DFT results

Crystal	Case	Functional	Remark	Result
vacant O site near the boundary between non-crystalline Al$_2$O$_3$ and non-crystalline InGa$_3$Zn$_2$O$_8$	site in the amorphous InGa$_3$Zn$_2$O$_8$ film, 1.6 Å off interface 2, bonds to 1 gallium and 2 zinc	HSE06	one site in one model; one charge is only metastable; the glass itself may hold the carrier; includes a wider rearrangement of the stack; a lower structure may be missing; this method missed its lab check	Fermi level above the amorphous InGa$_3$Zn$_2$O$_8$ VBM at which charge states +2 and 0 have equal formation energy 3.58 eV; E$_C$ − E$_t$ (+2/0, a-InGa$_3$Zn$_2$O$_8$) -0.72 eV; Fermi level above the amorphous Al$_2$O$_3$ VBM at which charge states +2 and 0 have equal formation energy 3.20 eV; E$_C$ − E$_t$ (+2/0, a-Al$_2$O$_3$) 2.24 eV
V_O + N near the interface of a-HfO$_2$ on a-InGa$_3$Zn$_2$O$_8$	0.7 angstroms inside the InGa$_3$Zn$_2$O$_8$ (amorphous) from interface 1	HISS	one site in one model; a metastable level in HSE06; the glass itself may hold the carrier; the same calculation in HSE06 missed its lab check	Fermi level above the amorphous InGa$_3$Zn$_2$O$_8$ VBM at which charge states 0 and -1 have equal formation energy 3.10 eV